Calculated properties

CuNiFeF₆ (P4₂nm); r2SCAN+U; rms vibrational amplitude of copper along a single axis at T = 298 K 0.086 angstrom; rms vibrational amplitude of nickel along a single axis at T = 298 K 0.081 angstrom; rms vibrational amplitude of iron along a single axis at T = 298 K 0.083 angstrom; rms vibrational amplitude of fluorine along a single axis at T = 298 K 0.112 angstrom
MnP₂O₆ (C2/c); r2SCAN+U; rms vibrational amplitude of manganese along a single axis at T = 298 K 0.088 angstrom; rms vibrational amplitude of phosphorus along a single axis at T = 298 K 0.079 angstrom; rms vibrational amplitude of oxygen along a single axis at T = 298 K 0.104 angstrom
Mg2NiO3 (Immm); r2SCAN+U; rms vibrational amplitude of magnesium along a single axis at T = 298 K 0.063 angstrom; rms vibrational amplitude of nickel along a single axis at T = 298 K 0.058 angstrom; rms vibrational amplitude of oxygen along a single axis at T = 298 K 0.063 angstrom
Sr₃Cu₂O₅ (Immm); DFT-r2SCAN; rms vibrational amplitude of strontium along a single axis at T = 298 K 0.073 angstrom; rms vibrational amplitude of copper along a single axis at T = 298 K 0.069 angstrom; rms vibrational amplitude of oxygen along a single axis at T = 298 K 0.083 angstrom
NiSiO3 (C2/c); r2SCAN+U; rms vibrational amplitude of nickel along a single axis at T = 298 K 0.072 angstrom; rms vibrational amplitude of silicon along a single axis at T = 298 K 0.064 angstrom; rms vibrational amplitude of oxygen along a single axis at T = 298 K 0.084 angstrom
ZrSe (Pnma); DFT-r2SCAN; rms vibrational amplitude of zirconium along a single axis at T = 298 K 0.068 angstrom; rms vibrational amplitude of selenium along a single axis at T = 298 K 0.070 angstrom
Cu₃Sn (P6₃/mmc); DFT-r2SCAN; rms vibrational amplitude of copper along a single axis at T = 298 K 0.106 angstrom; rms vibrational amplitude of tin along a single axis at T = 298 K 0.086 angstrom
layered double perovskite Cs₄Bi₂MnCl₁₂; r2SCAN+U+rVV10; rms vibrational amplitude of cesium along a single axis at T = 298 K 0.175 angstrom; rms vibrational amplitude of bismuth along a single axis at T = 298 K 0.121 angstrom; rms vibrational amplitude of manganese along a single axis at T = 298 K 0.119 angstrom; rms vibrational amplitude of chlorine along a single axis at T = 298 K 0.185 angstrom
LaRh2B2C (I4/mmm); DFT-r2SCAN; rms vibrational amplitude of lanthanum along a single axis at T = 298 K 0.077 angstrom; rms vibrational amplitude of rhodium along a single axis at T = 298 K 0.066 angstrom; rms vibrational amplitude of boron along a single axis at T = 298 K 0.080 angstrom; rms vibrational amplitude of carbon along a single axis at T = 298 K 0.078 angstrom
YInO3 (P63cm); DFT-r2SCAN; rms vibrational amplitude of yttrium along a single axis at T = 298 K 0.065 angstrom; rms vibrational amplitude of indium along a single axis at T = 298 K 0.065 angstrom; rms vibrational amplitude of oxygen along a single axis at T = 298 K 0.077 angstrom
Ag₂HgGeTe₃S (Cm); r2SCAN+rVV10; rms vibrational amplitude of silver along a single axis at T = 298 K 0.206 angstrom; rms vibrational amplitude of mercury along a single axis at T = 298 K 0.202 angstrom; rms vibrational amplitude of germanium along a single axis at T = 298 K 0.127 angstrom; rms vibrational amplitude of tellurium along a single axis at T = 298 K 0.150 angstrom; rms vibrational amplitude of sulfur along a single axis at T = 298 K 0.142 angstrom
SrCuScS₃ (Cmcm); DFT-r2SCAN; rms vibrational amplitude of strontium along a single axis at T = 298 K 0.109 angstrom; rms vibrational amplitude of copper along a single axis at T = 298 K 0.104 angstrom; rms vibrational amplitude of scandium along a single axis at T = 298 K 0.086 angstrom; rms vibrational amplitude of sulfur along a single axis at T = 298 K 0.086 angstrom
β-NaGaO₂; DFT-r2SCAN; rms vibrational amplitude of sodium along a single axis at T = 298 K 0.115 angstrom; rms vibrational amplitude of gallium along a single axis at T = 298 K 0.078 angstrom; rms vibrational amplitude of oxygen along a single axis at T = 298 K 0.098 angstrom
SrYCuS₃ (P2₁/m); DFT-r2SCAN; rms vibrational amplitude of strontium along a single axis at T = 298 K 0.096 angstrom; rms vibrational amplitude of yttrium along a single axis at T = 298 K 0.082 angstrom; rms vibrational amplitude of copper along a single axis at T = 298 K 0.117 angstrom; rms vibrational amplitude of sulfur along a single axis at T = 298 K 0.089 angstrom
WRu₃ (P6₃/mmc); DFT-r2SCAN; rms vibrational amplitude of tungsten along a single axis at T = 298 K 0.058 angstrom; rms vibrational amplitude of ruthenium along a single axis at T = 298 K 0.053 angstrom
RbAlSe₂ (Fddd); r2SCAN+rVV10; rms vibrational amplitude of rubidium along a single axis at T = 298 K 0.182 angstrom; rms vibrational amplitude of aluminum along a single axis at T = 298 K 0.133 angstrom; rms vibrational amplitude of selenium along a single axis at T = 298 K 0.150 angstrom
K₃NpO₄ (P2/c); DFT-r2SCAN; rms vibrational amplitude of potassium along a single axis at T = 298 K 0.154 angstrom; rms vibrational amplitude of neptunium along a single axis at T = 298 K 0.079 angstrom; rms vibrational amplitude of oxygen along a single axis at T = 298 K 0.103 angstrom
Y₂O₂(CN₂) (P6₃/mmc); DFT-r2SCAN; rms vibrational amplitude of yttrium along a single axis at T = 298 K 0.070 angstrom; rms vibrational amplitude of carbon along a single axis at T = 298 K 0.084 angstrom; rms vibrational amplitude of oxygen along a single axis at T = 298 K 0.080 angstrom; rms vibrational amplitude of nitrogen along a single axis at T = 298 K 0.100 angstrom
Ga₂SeS₂ (Cc); DFT-r2SCAN; rms vibrational amplitude of gallium along a single axis at T = 298 K 0.105 angstrom; rms vibrational amplitude of selenium along a single axis at T = 298 K 0.101 angstrom; rms vibrational amplitude of sulfur along a single axis at T = 298 K 0.114 angstrom
ScSnTaO6 (P42nm); DFT-r2SCAN; rms vibrational amplitude of scandium along a single axis at T = 298 K 0.067 angstrom; rms vibrational amplitude of tin along a single axis at T = 298 K 0.057 angstrom; rms vibrational amplitude of tantalum along a single axis at T = 298 K 0.057 angstrom; rms vibrational amplitude of oxygen along a single axis at T = 298 K 0.074 angstrom
BaCdAs₂O₇ (P1̄); DFT-r2SCAN; rms vibrational amplitude of barium along a single axis at T = 298 K 0.100 angstrom; rms vibrational amplitude of cadmium along a single axis at T = 298 K 0.105 angstrom; rms vibrational amplitude of arsenic along a single axis at T = 298 K 0.084 angstrom; rms vibrational amplitude of oxygen along a single axis at T = 298 K 0.109 angstrom
In₂(HPO₃)₃ (P6₃/m); DFT-r2SCAN; rms vibrational amplitude of indium along a single axis at T = 298 K 0.110 angstrom; rms vibrational amplitude of hydrogen along a single axis at T = 298 K 0.182 angstrom; rms vibrational amplitude of phosphorus along a single axis at T = 298 K 0.106 angstrom; rms vibrational amplitude of oxygen along a single axis at T = 298 K 0.139 angstrom
L12 Mn₃Ir (Pm3̄m); DFT-r2SCAN; rms vibrational amplitude of manganese along a single axis at T = 298 K 0.068 angstrom; rms vibrational amplitude of iridium along a single axis at T = 298 K 0.062 angstrom
InSbSe₂ (R3̄m); r2SCAN+rVV10; rms vibrational amplitude of indium along a single axis at T = 298 K 0.130 angstrom; rms vibrational amplitude of antimony along a single axis at T = 298 K 0.135 angstrom; rms vibrational amplitude of selenium along a single axis at T = 298 K 0.109 angstrom
BaNd₂O₄ (Pnma); DFT-r2SCAN; rms vibrational amplitude of barium along a single axis at T = 298 K 0.088 angstrom; rms vibrational amplitude of neodymium along a single axis at T = 298 K 0.071 angstrom; rms vibrational amplitude of oxygen along a single axis at T = 298 K 0.092 angstrom
CaGe (Cmcm); DFT-r2SCAN; rms vibrational amplitude of calcium along a single axis at T = 298 K 0.095 angstrom; rms vibrational amplitude of germanium along a single axis at T = 298 K 0.092 angstrom
Na₂SrMg(PO₄)₂ (C2/c); DFT-r2SCAN; rms vibrational amplitude of sodium along a single axis at T = 298 K 0.116 angstrom; rms vibrational amplitude of strontium along a single axis at T = 298 K 0.095 angstrom; rms vibrational amplitude of magnesium along a single axis at T = 298 K 0.075 angstrom; rms vibrational amplitude of phosphorus along a single axis at T = 298 K 0.067 angstrom; rms vibrational amplitude of oxygen along a single axis at T = 298 K 0.102 angstrom
Nd₂MgTiO₆ (P2₁/c); DFT-r2SCAN; rms vibrational amplitude of neodymium along a single axis at T = 298 K 0.069 angstrom; rms vibrational amplitude of magnesium along a single axis at T = 298 K 0.066 angstrom; rms vibrational amplitude of titanium along a single axis at T = 298 K 0.062 angstrom; rms vibrational amplitude of oxygen along a single axis at T = 298 K 0.076 angstrom
Ni3(BO3)2 (Pnnm); r2SCAN+U; rms vibrational amplitude of nickel along a single axis at T = 298 K 0.065 angstrom; rms vibrational amplitude of boron along a single axis at T = 298 K 0.066 angstrom; rms vibrational amplitude of oxygen along a single axis at T = 298 K 0.070 angstrom
Sr₄RhTaO₈ (Cmmm); DFT-r2SCAN; rms vibrational amplitude of strontium along a single axis at T = 298 K 0.085 angstrom; rms vibrational amplitude of rhodium along a single axis at T = 298 K 0.050 angstrom; rms vibrational amplitude of tantalum along a single axis at T = 298 K 0.054 angstrom; rms vibrational amplitude of oxygen along a single axis at T = 298 K 0.094 angstrom
Sc₃SnS₆ (R3̄); DFT-r2SCAN; rms vibrational amplitude of scandium along a single axis at T = 298 K 0.091 angstrom; rms vibrational amplitude of tin along a single axis at T = 298 K 0.096 angstrom; rms vibrational amplitude of sulfur along a single axis at T = 298 K 0.096 angstrom
fergusonite TbTaO₄; DFT-r2SCAN; rms vibrational amplitude of terbium along a single axis at T = 298 K 0.062 angstrom; rms vibrational amplitude of tantalum along a single axis at T = 298 K 0.057 angstrom; rms vibrational amplitude of oxygen along a single axis at T = 298 K 0.077 angstrom